Computed values

wurtzite CoO(0001) with 5.7 bridging OH per nm² (a model of native cobalt oxide), reaction [C5H7O2]* + Hf(NMe2)4 → NMe2* + [C5H7O2]Hf(NMe2)3* (Hf(NMe2)4 = tetrakis(dimethylamido)hafnium) at a full inhibitor layer of acetylacetone (enol) (bound by Hacac + OH* → C5H7O2* + H2O; 2.8 per nm²), surface cell area 1.40 nm² / rev-vdW-DF2//r2SCAN+rVV10 (remark: not checked against measurements; a surface atom is drawn up, over an unknown barrier; other bonds change too; this method nearly closes the oxide's gap) / energy of the adsorbed products relative to the separated reactants: 0.50 eV
clean Si0.5Ge0.5(001)-(2×1) at the in-plane lattice constant of Si (−2.0% strain), reaction Al (adatom) + Si (top layer) → Al (top layer) + Si (adatom) (an adatom's exchange into the top layer), 2.36 nm² supercell / HSE06-D3(BJ)//r2SCAN+rVV10 (remark: not checked against measurements; one random arrangement of the alloy) / activation barrier: 1.30 eV / reverse reaction barrier measured from an intermediate: 0.77 eV
SiF3-OSiF3 cluster model of SiO2 at the third transition state of silicon–oxygen bond scission by HF2⁻ in water, 3 further explicit waters, etchant at 1 mol/L, associative path; at this point: Si-O breaks / B3LYP-D4/C-PCM / length of the Si–O bond to the leaving group: 1.688 Å / magnitude of the imaginary vibrational frequency: 50 cm^-1
aqueous reaction [BF(OH)2-OH]⁻ + HF (B-O bond cleavage), 3 additional explicit water molecules, 1 M etchant, direct pathway without an adduct, not the lowest path found / DLPNO-CCSD(T)/CBS//B3LYP-D4 plus ωB97M-V/SMD solvation (remark: this method missed its lab check) / largest free energy barrier at 25 °C measured from the reactants or any preceding minimum: 70.1 kJ/mol
amorphous phase of In-Ga-Zn-O with 3:1:1 cation stoichiometry, In atom (bonded to 5 O; 3.76 Å from the defect) at interstitial H (charge -1; as a hydroxyl; nearest metals In at 2.7 Å, In at 2.7 Å, In at 2.9 Å, In at 3.0 Å and Ga at 3.0 Å) / r2SCAN meta-GGA (remark: such values missed their lab check, which had only other elements; a learned potential made the glass; metals trap two of the electrons, and in HSE06 such forms are almost never as stable as charge +1) / ¹¹⁵In nuclear quadrupole coupling constant (C_Q): -81 MHz / electric field gradient asymmetry parameter: 0.39
the aqueous cleavage of the Sn-O bond of Sn(OH)3-OSn(OH)3 (a cluster model of SnO2) by F⁻, 6 further explicit waters, etchant at 1 mol/L, a path on which the metal first binds the new group / ωB97M-V/SMD//B3LYP-D4 (remark: this method missed its lab check; the change with temperature is unreliable; rough, as its top isn't a saddle; a lower path may exist; the metal has fewer neighbors than in many solids, so may react far more easily than its film; the metal may hold too few waters; ωB97M-V's barriers on metals are below measured ones; forms with a further bridge, which can be much lower, were left out) / largest free energy barrier at 80 °C measured from the reactants or any preceding minimum: 84.8 kJ/mol / base-10 logarithm of the per-bond Eyring rate in s⁻¹ at 80 °C and an etchant concentration of 1 mol L⁻¹: 0.3
one Cr atom on free-standing 1H-MoS2 single layer with one column of S (upper and lower) substituted by O / RPBE on r2SCAN+rVV10 geometries (remark: the same calculation in r2SCAN+rVV10 missed its lab check) / E_ads at the most favorable site, referenced to the isolated atom, positive for binding: 0.94 eV / energy of the lowest-energy site referenced to the adatom on the pristine sheet: -0.11 eV
reaction MoO2(acac)2(g) + chd(g) → Mo(s) + C6H6(g) + 4 CH3CHO(g) + 2 CO(g), acac: acetylacetonate, chd: 1,3-cyclohexadiene / r2SCAN+rVV10//rev-vdW-DF2 (remark: this method missed its lab check, putting depositions too far uphill) / reaction energy (electronic): 5.72 eV / ΔrG at 200 °C, pi = 1 bar for every gas: 1.32 eV / ΔrG at 300 °C, pi = 1 bar for every gas: 0.49 eV / ΔrG at 400 °C, pi = 1 bar for every gas: -0.32 eV
Ta–N bond cleavage in TaO(OH)2-NHTaO(OH)2 (a cluster model of an oxidized tantalum nitride surface) by H3PO4 in aqueous solution, pathway other than the lowest located, new ligand first coordinates at the metal center, 3 additional waters treated explicitly, 1 molar etchant / r2SCAN-D4/SMD//B3LYP-D4 (remark: this method missed its lab check; the metal has fewer neighbors than in many solids, so may react far more easily than its film; the metal may hold too few waters; ωB97M-V's barriers on metals are below measured ones; forms with a further bridge, which can be much lower, were left out) / largest free energy barrier at 25 °C measured from the reactants or any preceding minimum: 66.0 kJ/mol
clean Co(0001) single-crystal surface, ordered monolayer of the phosphonic acid C4H11O3P (R-PO(OH)2 → RPO3* + H2, R = butyl), grafting density 4.76 molecules/nm², 1 per simulation cell / rev-vdW-DF2 (remark: this kind of calculation missed its lab check; such tilts were far too large) / polar angle of the tail axis measured from the substrate normal: 41 °
aqueous conversion of [Hf(NCS)(OH)3(H2O)2] (distorted octahedral, singlet, ligand bound by 1 N) to [Hf(NCS)(OH)3(H2O)3] (pentagonal bipyramidal, singlet, ligand bound by 1 N), balanced by liquid water; ligand, in any protonation state: thiocyanate / r2SCAN-D4/SMD//B3LYP-D4 with no outer waters (remark: not checked against measurements) / standard free energy change ΔG° at 25 °C: 28.3 kJ/mol
F on O's site in amorphous In-Zn oxide (In:Zn = 1:2), at an O site originally bonded to Zn at 1.92 Å, Zn at 1.99 Å, Zn at 2.06 Å, In at 2.28 Å / HISS (remark: a learned potential made the glass; not checked against measurements; one site in one model; includes a lasting rearrangement of the glass) / energy of the oxygen vacancy filling reaction with half a molecule of F2 (defect charge 0 unfilled and +1 filled, Fermi level at the conduction band minimum, negative if favoured): -4.71 eV / energy of the oxygen vacancy filling reaction with half a molecule of F2 (defect charge +2 unfilled and +1 filled, Fermi level at the conduction band minimum, negative if favoured): -5.00 eV
the gas-phase ion-pair formation e⁻ + MoCpBr → MoBr⁺ + Cp⁻ + e⁻ / CCSD(T)//ωB97X-D3(BJ) (remark: not checked against measurements) / thermochemical reaction threshold ΔE(0 K): 10.28 eV
CH3C adlayer on Al-terminated Al3Ta(110), supercell area of 1.4 nm² / RPBE//rev-vdW-DF2 (remark: not checked against measurements; the surface itself rearranges; lies above a mixture of thinner and denser layers in rev-vdW-DF2) / ΔEf per adsorbate at 8.6 nm^-2 vs. CH4(g) and H2(g), mean: 3.42 eV
amorphous SiO2 with 4.1 OH per nm², reaction O-H* + HfCl4 → O-HfCl3* + HCl, 1.45 nm² cell / r2SCAN+rVV10 (remark: not checked against measurements; one patch of a glass that a learned potential made; the slab has a lower form) / energy of the adsorbed products relative to the separated reactants: -1.05 eV / reaction energy between isolated reactants and isolated products: -0.56 eV / desorption energy E_des of the gas-phase product: 0.50 eV
polar orthorhombic (Pca21) Hf0.5Zr0.5O2 with Gd on 6.25% of the cation sites and compensating vacancies on 1.56% of the O sites, (111) film at +2% biaxial strain, one quasi-random Hf15Zr15Gd2O63 cell, single domain, axis 1 the long one and 3 along the polarization as counted from fluorite / DFT-LDA (remark: not checked against measurements) / e33 piezoelectric coefficient: -1.38 C/m² / e31 piezoelectric coefficient: -1.45 C/m² / e32 piezoelectric coefficient: -1.66 C/m² / e15 piezoelectric coefficient: -0.18 C/m² / e24 piezoelectric coefficient: 0.80 C/m²
non-crystalline In-Ga oxide of metal composition In:Ga = 3:1, O atom (bonded to 3 In and 1 Ga; to 2 In and 1 Ga without the defect; 2.71 Å from the defect) at interstitial H (charge -1; as H on metal; nearest metals Ga at 1.5 Å, In at 2.3 Å, In at 2.5 Å, In at 3.3 Å and Ga at 3.4 Å) / HSE06 on r2SCAN geometries (remark: such values missed their lab check; a learned potential made the glass; usually not the lowest form at this charge; includes a lasting rearrangement of the glass) / ¹⁷O quadrupolar coupling constant C_Q: 3.69 MHz
bare W(110), surface W atom (bonded to 10 W, and to Cl of the adsorbate; level with the adsorbate-free surface's top heavy atom) beside intact adsorbed MoO2Cl2, coverage 0.88 per nm² / r2SCAN ΔSCF on r2SCAN+rVV10 geometries (remark: its lab check passed, but had no case like this; partly dissociated, with a bond stretched by over 18%; at best metastable, as a reacted form is lower) / binding energy of the W 4f7/2 photoemission line (zero at the Fermi level, calibrated using one measured line): 31.28 eV / tungsten 4f7/2 core-electron binding energy shift (ΔCEBE) from the same level in the substrate: -0.11 eV / initial-state component of the W 4f7/2 binding energy shift with respect to the substrate line: 0.06 eV / final-state term of ΔEB(W 4f7/2) relative to the substrate peak: -0.17 eV
hexagonal gallium mononitride, substitutional Pb on the Ga site (Pb(Ga)), +1 charge state, 1 × 10²⁰ defects per cm³, excluding phonon scattering by free carriers / PBEsol (partly with r2SCAN force constants) + T-matrix and Boltzmann transport (remark: the same calculation in r2SCAN missed its lab check on dopants that give free carriers; the defect's scattering is probably a little low; from a small supercell, whose images affect the defect strongly) / in-plane (⊥ c) lattice thermal conductivity at 300 K: 95.1 W m⁻¹ K⁻¹ / c-axis lattice thermal conductivity κL at 300 K: 93.3 W m⁻¹ K⁻¹
Cu3Au (Pm-3m), complex stacking fault on (111), with a shift of 1/6[11-2] / r2SCAN meta-GGA (remark: this method missed its lab check) / fault energy per unit area: 157 mJ/m²
clean (111) facet of Cu, reaction Zr(NMe2)4 → Zr(NMe2)3* + NMe2* (Zr(NMe2)4 = tetrakis(dimethylamido)zirconium) at a full inhibitor layer of acetic acid (bound by AcOH → C2H3O2* + ½ H2; 6.7 per nm²), surface cell area 1.48 nm² / rev-vdW-DF2//r2SCAN+rVV10 (remark: not checked against measurements; a surface atom is drawn up, over an unknown barrier; the inhibitors move aside, over an unknown barrier) / energy of the adsorbed products relative to the separated reactants: 0.39 eV
Si(001) 2×1 surface with the first layer replaced by Ge, without co-adsorbates, reaction In(CH3)2* → InCH3* + CH3* (decomposition of an adsorbed fragment; the group's CH3 moves to a surface Ge atom that is three or more bonds from its site, and its In atom bonds to a surface Ge atom that is two bonds from its site) at the two atoms of one dimer (Ge-In(CH3)2 and Ge-CH3), 2.36 nm² supercell / transition-state theory on rev-vdW-DF2//r2SCAN+rVV10 (remark: r2SCAN+rVV10 missed its lab check on barriers; a state with two lone dangling bonds may have a lower, spin-polarized form) / base-10 logarithm of the barrier-crossing rate constant in s⁻¹ at 400 °C: 11.5 / base-10 logarithm of the barrier-crossing rate constant in s⁻¹ at 600 °C: 11.7 / base-10 logarithm of the barrier-crossing rate constant in s⁻¹ at 800 °C: 11.9 / base-10 logarithm of the barrier-crossing rate constant in s⁻¹ at 1000 °C: 12.0
B2 NiAl (Pm-3m) / RPBE / length of lattice vector a: 2.917 Å; vs measured: a = 2.88 Å (CsCl type, 298 K)
gaseous Co(SiH3)(CO)2, name: dicarbonyl(silyl)cobalt / ωB97M-V//ωB97X-D3(BJ) (remark: a ground state's spin is unsure; spin-contaminated) / Si(3s) character of the hole left by vertical ionisation: 5 % / residual weight of the vertically ionized orbital after projecting out the occupied free-atom shells: 7 % / root-mean-square orbital radius r_rms of the electron removed by vertical ionization: 1.9 Å
AlN(10-10), with one OH on each top Al and one H on each top N, after adsorbing 4.3 HF per nm², 0.93 nm² supercell / HSE06//r2SCAN+rVV10 (remark: a rebuilt layer, which a real surface needn't reach; the starting surface has a lower form) / shift of the vacuum level from the unmodified surface, relative to the potential deep in the slab: -1.26 eV
tetragonal (P42/nmc) ZrO2 co-doped with 6.25 at.% La and 6.25 at.% Nb (cation basis), Zr28La2Nb2O64 SQS supercell, one configuration, matched to the polar phase's (001) plane at -2% biaxial strain, own lowest-energy orientation / r2SCAN+rVV10 / ⟨Z*⟩ of La: 4.29 e / ⟨Z*⟩ of Zr: 5.46 e / ⟨Z*⟩ of Nb: 6.08 e / ⟨Z*⟩ of O: -2.71 e
the reaction CH3NH* → CH3* + NH* on Si-terminated C54-TiSi2(111) / RPBE//rev-vdW-DF2 (remark: not checked against measurements) / ΔrE for separately adsorbed species: -0.17 eV
β-trisilicon tetranitride (P63/m), Mn in an interstitial position (Mn(i)) / DD-RSH-CAM (remark: a lower state may be missing; less sure for a partly filled d or f shell; the carriers may be the host's own; a charge may not be stable; this method missed its lab check) / ε(2-/3-) − Ev: 6.03 eV / Ec − ε(2-/3-): 0.85 eV
MgCp2 adsorbed on bare Ir(111), coverage 0.98 per nm², intact / rev-vdW-DF2 (remark: the same calculation in r2SCAN+rVV10 missed its lab check; partly dissociated, with a bond stretched by over 18%) / adsorption energy (negative if bound): -1.83 eV
cyclic surface species [CH(SiI3)CHCHCHCH] on the Si termination of TaSi2(10-12) / rev-vdW-DF2 / nearest-neighbour C_ads–Si_surf distance: 1.93 Å / nearest-neighbour C_ads–Ta_surf distance: 2.55 Å / d_max(I-Si) within the adsorbate: 2.47 Å / intra-adsorbate Si–C bond length: 1.88 Å / longest intra-adsorbate C-C bond length: 1.56 Å
gas-phase reaction ZrEtCl3 → ZrEtCl2 + Cl / r2SCAN-D4//PBE0-D3(BJ) (remark: not checked against measurements) / bond-breaking enthalpy at 298 K: 492.6 kJ/mol
freestanding (101)-oriented Hf0.5Zr0.5O2 thin film 3 cation layers thick, cut from the ferroelectric orthorhombic Pca2_1 phase, polar axis along c, alternating Hf and Zr planes, clean surfaces labeled by the as-cut polarization / one-shot HSE06 on r2SCAN+rVV10 orbitals and geometries (remark: not checked against measurements; the film left that phase as it relaxed, and what it became depends on the search; the k-mesh can miss a band edge) / surface ionization energy at the positive end of the polarization: 7.86 eV / ionisation energy at the polarisation's negative face: 7.78 eV / E_vac − E_CBM at the positive polar face: 2.78 eV / EA of the negatively polarized surface: 2.71 eV / theoretical energy gap (counting any surface states): 5.07 eV